Simulation summary

When CH3CH2I adsorbed on Rh(111) precovered with 1.3 hfac per nm² (1.57 nm² cell, hfac: hexafluoroacetylacetonate) is calculated with r²SCAN+rVV10//rev-vdW-DF2 (remark: the same calculation in rev-vdW-DF2 missed its lab check on clean surfaces; the slab's lower magnetic state isn't used), the adsorbate binding energy (negative = attractive) is -1.82 eV.

We ran HSE06-D3//r²SCAN+rVV10 on N/Ge(100)-(2×1) (atomic adsorption, each dimer precovered with one SH and one H, all SH on one side of the row) (adsorbate surface density 0.78 × 10¹⁸ m⁻²) (remark: not checked against measurements; at best metastable, as a reacted form is lower in r2SCAN+rVV10; a bond of the surface opens) and found that its electronic adsorption energy ΔE_ads, exothermic negative is -3.25 eV and its ΔE_ads relative to ½ N2(g) is 1.66 eV.

We ran rev-vdW-DF2//r²SCAN+rVV10 on CoCp2 adsorbed on GaN(0001), with NH2 on three in four of the top Ga atoms and NH3 on the rest (molecularly adsorbed at 0.95 per nm²) (remark: not checked against measurements; the slab has an unscreened polarization field) and found that its electronic adsorption energy ΔE_ads, exothermic negative is -0.43 eV.

When CH2CHCHCH2 adsorbed on Si-terminated hexagonal MoSi2(10-11) is calculated with RPBE//rev-vdW-DF2 (remark: the same calculation in rev-vdW-DF2 missed its lab check), the adsorbate binding energy (negative = attractive) is -0.59 eV and the formation energy ΔE_f with respect to gaseous CH4 and H2 is 4.48 eV.

When Hacac adsorbed on Al-terminated Ni2Al3(10-11) (Hacac: acetylacetone (enol)) is calculated with optB88-vdW//rev-vdW-DF2 (remark: the same calculation in rev-vdW-DF2 missed its lab check), the adsorbate binding energy (negative = attractive) is -2.97 eV and the ΔE_f (vs. CH4(g), H2O(g), H2(g)) is 2.25 eV.

When AlMe2(OiPr) adsorbed on fluorinated bixbyite In2O3(111), with 3.4 bridging F per nm² (coverage 0.56 per nm², intact) is calculated with rev-vdW-DF2//r²SCAN+rVV10 (remark: not checked against measurements; counts from the monomer, though the vapour can be largely dimers; at best metastable, as a reacted form is lower in r2SCAN+rVV10), the electronic adsorption energy ΔE_ads, exothermic negative is -2.41 eV.

When SiMe3Cl adsorbed on β-Si3N4(0001) with 6.0 Si-H and 6.0 NH per nm² (molecularly adsorbed at 0.67 per nm²) is calculated with r²SCAN+rVV10 (remark: not checked against measurements), the electronic adsorption energy ΔE_ads, exothermic negative is -0.48 eV.

When SiH4 adsorbed on (112)-oriented, Si-terminated tetragonal WSi2 after prior adsorption of 6.4 Br atoms/nm² (lateral cell area: 1.24 nm²) is calculated with rev-vdW-DF2 (remark: this method missed its lab check on clean surfaces; the surface itself rearranges; the layer has a lower arrangement that the search missed), the adsorbate binding energy (negative = attractive) is -0.21 eV and the shift in adsorption energy vs. the clean surface (positive if weaker) is 0.02 eV.

When IrH(PF3)4 adsorbed on Ir(111) with a precoverage of 1.9 PF3 nm⁻² (lateral cell area: 1.61 nm²) is calculated with rev-vdW-DF2 (remark: this method missed its lab check on clean surfaces; an adsorbed state may be short-lived; only a state on top of the layer, and a chemisorbed one may have been missed), the adsorbate binding energy (negative = attractive) is -0.77 eV.

When SiMe2(NMe2)2 adsorbed on chlorinated rutile TiO2(110), with 2.6 terminal Cl and 2.6 bridging Cl per nm² (molecularly adsorbed at 0.87 per nm²) is calculated with RPBE-D3//r²SCAN+rVV10 (remark: not checked against measurements; its spin isn't that in which it was relaxed; the gap nearly closes, so it's sensitive to the cell and method; depends on the slab's thickness), the electronic adsorption energy ΔE_ads, exothermic negative is -1.01 eV.

We ran rev-vdW-DF2 on CH2CHCH2-precovered (6.3 nm⁻²), Si-terminated CoSi2(111) with adsorbed SiH2I2 (lateral cell area: 1.12 nm²) (remark: this method missed its lab check on clean surfaces; the surface itself rearranges; the search may have missed a lower arrangement of the layer) and found that its adsorbate binding energy (negative = attractive) is -0.48 eV and its shift in adsorption energy vs. the clean surface (positive if weaker) is 0.05 eV.

We ran HSE06-D3//r²SCAN+rVV10 on C2H4/chlorinated m-HfO2(-111) with 2.3 terminal + 6.9 bridging Cl nm⁻² (molecularly adsorbed at 0.76 per nm²) (remark: not checked against measurements) and found that its electronic adsorption energy ΔE_ads, exothermic negative is -0.31 eV.

When N2H4 adsorbed on Ru(0001) with a precoverage of 9.8 CO nm⁻² (lateral cell area: 1.02 nm²) is calculated with optB88-vdW//rev-vdW-DF2 (remark: the same calculation in rev-vdW-DF2 missed its lab check on clean surfaces), the adsorbate binding energy (negative = attractive) is -2.22 eV and the shift in adsorption energy vs. the clean surface (positive if weaker) is -0.54 eV.

When Zr(NMe2)4 adsorbed on bare In0.5Ga0.5As(110) (coverage 0.51 per nm², intact) is calculated with rev-vdW-DF2//r²SCAN+rVV10 (remark: the same calculation in r2SCAN+rVV10 missed its lab check; the alloy is an ordered stand-in), the electronic adsorption energy ΔE_ads, exothermic negative is -1.61 eV.

When AlH3(N(CH3)3) adsorbed on Al/Co-terminated CoAl(110) precovered with 6.6 CO per nm² (0.91 nm² cell) is calculated with r²SCAN+rVV10//rev-vdW-DF2 (remark: the same calculation in rev-vdW-DF2 missed its lab check on clean surfaces; the slab's lower magnetic state isn't used), the adsorbate binding energy (negative = attractive) is -3.55 eV.

When single Cl atom on RuSi (CsCl type) (110) terminated by both Ru and Si, with 12.3 preadsorbed O per nm² (lateral cell area: 0.97 nm²) is calculated with r²SCAN+rVV10//rev-vdW-DF2 (remark: the same calculation in rev-vdW-DF2 missed its lab check on clean surfaces; the surface itself rearranges; the layer rearranges into a higher form than its reference, and a lower one may exist; an adsorbed state may be short-lived; the layer has a lower arrangement that the search missed; the search may have missed a lower arrangement of the layer; may include a further rebuilding of the surface), the adsorbate binding energy (negative = attractive) is -3.53 eV.

When Al(iPr-amd)I2 adsorbed on Al/Cu-terminated θ-CuAl2(101) (iPr-amd: N,N'-diisopropylacetamidinate) is calculated with r²SCAN+rVV10//rev-vdW-DF2 (remark: the same calculation in rev-vdW-DF2 missed its lab check; some starts fell apart, so it may be short-lived), the adsorbate binding energy (negative = attractive) is -1.51 eV and the formation energy relative to Al(s), CH4(g), NH3(g), HI(g) and H2(g) is 2.47 eV.

When dicobalt hexacarbonyl tert-butylacetylene adsorbed on bare hexagonal La2O3(0001) (coverage 0.83 per nm², intact) is calculated with RPBE-D3//r²SCAN+rVV10 (remark: not checked against measurements), the electronic adsorption energy ΔE_ads, exothermic negative is -0.78 eV.

We ran rev-vdW-DF2 on CH3Br adsorbed on the Si-terminated Mo5Si3(110) surface (remark: this method missed its lab check) and found that its adsorbate binding energy (negative = attractive) is -0.61 eV and its ΔE_f (vs. CH4(g), HBr(g), H2(g)) is 0.15 eV.

We ran RPBE-D3//r²SCAN+rVV10 on NO on Si(100)-(2×1) where every dimer carries one NH2 on one atom and one H on the other, the NH2 always on the same side of the row (molecularly adsorbed at 0.85 per nm²) (remark: not checked against measurements; at best metastable, as a reacted form is lower in r2SCAN+rVV10) and found that its electronic adsorption energy ΔE_ads, exothermic negative is -0.21 eV.

We ran ωB97M-V//r²SCAN+rVV10 on MgCp2 adsorbed on 4H-SiC(0001), with one H on each top Si atom (molecularly adsorbed at 1.02 per nm²) (remark: not checked against measurements) and found that its electronic adsorption energy ΔE_ads, exothermic negative is -0.47 eV.

When MoO2(acac)2 adsorbed on Mo(110) precovered with 5.7 CH3 per nm² (1.75 nm² cell, acac: acetylacetonate) is calculated with rev-vdW-DF2 (remark: this method missed its lab check on clean surfaces), the adsorbate binding energy (negative = attractive) is -3.87 eV.

We ran HSE06-D3//r²SCAN+rVV10 on adsorbed SF6 on clean Cu2O(111) (molecularly adsorbed at 0.81 per nm²) (remark: not checked against measurements; at best metastable, as a reacted form is lower in r2SCAN+rVV10) and found that its electronic adsorption energy ΔE_ads, exothermic negative is -0.33 eV.

We ran r²SCAN+rVV10//rev-vdW-DF2 on H2 adsorbed on Al-terminated γ-TiAl(110) precovered with 17.5 Al per nm² (lateral cell area: 1.37 nm²) (remark: the same calculation in rev-vdW-DF2 missed its lab check on clean surfaces; an adsorbed state may be short-lived; the slab's lower magnetic state isn't used) and found that its adsorbate binding energy (negative = attractive) is -0.02 eV and its shift in adsorption energy vs. the clean surface (positive if weaker) is 0.02 eV.

When an adsorbed Cl atom on the mixed Co–Si termination of CoSi(100) in the presence of preadsorbed O (10.2 atoms nm⁻²) (lateral cell area: 1.17 nm²) is calculated with optB88-vdW//rev-vdW-DF2 (remark: the same calculation in rev-vdW-DF2 missed its lab check on clean surfaces; the surface itself rearranges; the layer rearranges into a lower form than its reference; may include a further rebuilding of the surface), the adsorbate binding energy (negative = attractive) is -3.31 eV and the shift in adsorption energy vs. the clean surface (positive if weaker) is 0.10 eV.

When HNMe2 adsorbed on α-cristobalite SiO2(101) with 4.9 OCH3 per nm² (molecularly adsorbed at 0.61 per nm²) is calculated with HSE06-D3//r²SCAN+rVV10 (remark: not checked against measurements; distant slab atoms move, so it may depend on the cell's size), the electronic adsorption energy ΔE_ads, exothermic negative is -0.38 eV.

When CH3CH2OH/TaC(100) (bare surface) (molecularly adsorbed at 0.78 per nm²) is calculated with vdW-DF2 (remark: the same calculation in r2SCAN+rVV10 missed its lab check), the electronic adsorption energy ΔE_ads, exothermic negative is -0.80 eV.

We ran RPBE//rev-vdW-DF2 on adsorbed SiHCl3 on the Si-terminated (111) surface of C54-phase TiSi2 at a N(CH3)2 precoverage of 3.7 nm⁻² (lateral cell area: 1.36 nm²) (remark: the same calculation in rev-vdW-DF2 missed its lab check on clean surfaces) and found that its adsorbate binding energy (negative = attractive) is 0.25 eV.

We ran rev-vdW-DF2 on adsorbed SiCl4 on the Si-terminated (10-12) surface of TaSi2 at a preadsorbed Si coverage of 11.8 atoms nm⁻² (lateral cell area: 1.53 nm²) (remark: this method missed its lab check on clean surfaces) and found that its adsorbate binding energy (negative = attractive) is -0.48 eV and its shift in adsorption energy vs. the clean surface (positive if weaker) is -0.07 eV.

When adsorbed SiH3N(CH3)2 on Si-terminated NiSi2(111) carrying 15.6 pre-adsorbed Ni per nm² (lateral cell area: 1.15 nm²) is calculated with RPBE//rev-vdW-DF2 (remark: the same calculation in rev-vdW-DF2 missed its lab check on clean surfaces), the adsorbate binding energy (negative = attractive) is -1.07 eV.

We ran rev-vdW-DF2 on adsorbed Al(CH3)2Cl on Al-terminated Al3Ti(110) carrying 10.0 pre-adsorbed Cl per nm² (lateral cell area: 1.4 nm²) (remark: this method missed its lab check on clean surfaces; the surface itself rearranges; the layer rearranges into a lower form than its reference; an adsorbed state may be short-lived; may include a further rebuilding of the surface) and found that its adsorbate binding energy (negative = attractive) is 2.38 eV.

We ran ωB97M-V//r²SCAN+rVV10 on MgCp2 adsorbed on bare wurtzite ZnO(10-10) (molecularly adsorbed at 0.75 per nm²) (remark: not checked against measurements; partly dissociated, with a bond stretched by over 18%) and found that its electronic adsorption energy ΔE_ads, exothermic negative is -3.26 eV.